Calculated properties

Q: What does r²SCAN give for cleavage on the (01-12) plane of Mg (P63/mmc) (cut between atomic planes 0.63 Å apart)?
A: The normal traction T_n at rigid opening δ = 0.15 Å is 3.48 GPa, the normal traction T_n at rigid opening δ = 0.3 Å is 5.87 GPa, the normal traction T_n at rigid opening δ = 0.45 Å is 7.39 GPa, the normal traction T_n at rigid opening δ = 0.6 Å is 8.21 GPa, the normal traction T_n at rigid opening δ = 0.8 Å is 8.51 GPa and the normal traction T_n at rigid opening δ = 1.05 Å is 7.98 GPa.

Q: What does r²SCAN give for decohesion between adjacent (011̄1) planes in trigonal SiO₂ (P3₁21) (alpha-quartz lattice, cleavage through a 0.94 Å gap between atomic planes, exposing oxygen on both faces) (remark: the indices depend on the axes' setting, which may be turned 180° about c from the usual one)?
A: The normal traction T_n at rigid opening δ = 1.4 Å is 20.5 GPa, the normal traction T_n at rigid opening δ = 1.9 Å is 7.92 GPa, the normal traction T_n at rigid opening δ = 2.6 Å is 2.37 GPa and the normal traction T_n at rigid opening δ = 3.6 Å is 0.29 GPa.

Q: What does r²SCAN give for decohesion between adjacent (0001) planes in hexagonal ZnO (P6₃mc) (w-structure, fracture between planes separated by 1.98 Å, exposing Zn on one side and O on the opposite side)?
A: The normal traction T_n at rigid opening δ = 1.4 Å is 13.9 GPa, the normal traction T_n at rigid opening δ = 1.9 Å is 7.55 GPa, the normal traction T_n at rigid opening δ = 2.6 Å is 3.10 GPa and the normal traction T_n at rigid opening δ = 3.6 Å is 1.42 GPa.

Q: What does r²SCAN give for decohesion between adjacent (001) planes in tetragonal BaTiO₃ (P4mm) (tetragonal perovskite, cleaved between planes 1.97 Å apart, O-terminated on one face and Ba-terminated on the other) (remark: in r2SCAN the structure is unstable, or nearly so, even before it's strained)?
A: The normal traction T_n at rigid opening δ = 0.15 Å is 7.18 GPa, the normal traction T_n at rigid opening δ = 0.3 Å is 11.1 GPa, the normal traction T_n at rigid opening δ = 0.45 Å is 12.8 GPa, the normal traction T_n at rigid opening δ = 0.6 Å is 13.3 GPa, the normal traction T_n at rigid opening δ = 0.8 Å is 12.9 GPa and the normal traction T_n at rigid opening δ = 1.05 Å is 11.6 GPa.

Q: What does r²SCAN give for decohesion at a (100) layer of interstitial boron atoms in cubic Mo (Im3̄m) (2.52 B atoms/nm² (1 per 4 primitive surface cells), charge-neutral supercell, cleaved between atomic layers 1.58 Å apart) (remark: r2SCAN probably overstates the clean faces' magnetism)?
A: The normal traction T_n at rigid opening δ = 2.2 Å is 11.2 GPa.

Task: estimate the r²SCAN result for decohesion at a (101̄0) layer of interstitial oxygen atoms in hexagonal TaN (P6̄m2) (WC-type, O at 2.95 atoms/nm² (1 per 4 primitive cells of the plane), neutral cell, cleavage between planes 1.70 Å apart, N outermost on one fracture face and Ta on the other) (remark: r2SCAN probably overstates the clean faces' magnetism).
Answer: normal traction T_n at rigid opening δ = 0.25 Å 44.4 GPa, normal traction T_n at rigid opening δ = 0.45 Å 51.9 GPa, normal traction T_n at rigid opening δ = 0.65 Å 48.4 GPa, normal traction T_n at rigid opening δ = 0.9 Å 36.7 GPa, normal traction T_n at rigid opening δ = 1.4 Å 11.1 GPa and normal traction T_n at rigid opening δ = 2.2 Å 2.98 GPa

Q: What does r²SCAN give for (001) cleavage with Ti replacing Mo atoms at the fracture plane in tetragonal MoSi₂ (I4/mmm) (C11b structure with 2.44 Ti atoms per nm² (equivalently 1 per 4 2D primitive cells), neutral cell, separation between planes 1.33 Å apart, both cleavage faces terminated by Si)?
A: The normal traction T_n at rigid opening δ = 0.25 Å is 26.2 GPa, the normal traction T_n at rigid opening δ = 0.45 Å is 32.9 GPa, the normal traction T_n at rigid opening δ = 0.57 Å is 33.8 GPa, the normal traction T_n at rigid opening δ = 0.65 Å is 33.5 GPa, the normal traction T_n at rigid opening δ = 0.9 Å is 30.2 GPa and the normal traction T_n at rigid opening δ = 1.4 Å is 17.9 GPa.